Simulation summary

Formula & Symmetry & Theory & Remark & Result & expt. \\
\hline
CdSiP2 & I-42d & r2SCAN+D3 & - & NAC-corrected ω_max at Γ 512 cm⁻¹ & - \\
rock-salt CrN & - & HSE06 & - & NAC-corrected ω_max at Γ 701 cm⁻¹; LO phonon frequency at Γ 701 cm⁻¹ & - \\
Ag2MoO4 & Fd-3m & PBE0 & - & NAC-corrected ω_max at Γ 918 cm⁻¹ & - \\
γ-CuI & F-43m & r2SCAN0 & - & NAC-corrected ω_max at Γ 145 cm⁻¹; LO phonon frequency at Γ 145 cm⁻¹ & zone-centre LO phonon = 18.6 meV \\
α-Sn & Fd-3m & rVV10 & the same as without the splitting, since it has no polar mode & NAC-corrected ω_max at Γ 170 cm⁻¹ & zone-centre LO phonon = 6 THz (α, 90 K, inelastic neutron scattering) \\
LiYF4 & I41/a & r2SCAN & - & NAC-corrected ω_max at Γ 587 cm⁻¹ & - \\
spinel LiTi2O4 & Fd-3m & rev-vdW-DF2 & the same as without the splitting, since it is a metal in rev-vdW-DF2 & NAC-corrected ω_max at Γ 625 cm⁻¹ & - \\
diamond cubic Si & - & r2SCANh & - & NAC-corrected ω_max at Γ 526 cm⁻¹ & zone-centre LO phonon = 63 meV (300 K) \\
GdK3F6 & P2_1/c & revPBE & - & NAC-corrected ω_max at Γ 421 cm⁻¹ & - \\
cubic AlSb & - & BLYP & - & NAC-corrected ω_max at Γ 308 cm⁻¹; LO phonon frequency at Γ 308 cm⁻¹ & zone-centre LO phonon = 42.1 meV (single crystal, 300 K, p-type, infrared reflectivity) \\
3C-SiC & - & PBE0 & - & NAC-corrected ω_max at Γ 998 cm⁻¹; LO phonon frequency at Γ 998 cm⁻¹ & zone-centre LO phonon = 975 cm⁻¹ (cubic, CVD material with residual strain, Raman spectroscopy) \\
cubic BaZrO3 & Pm-3m & RPBE & - & NAC-corrected ω_max at Γ 638 cm⁻¹ & - \\